1. K2Mo3As3 (P-6m2, No. 187): OFR2 density of states within about 0.4 eV of the Fermi energy 0.536 states/eV per atom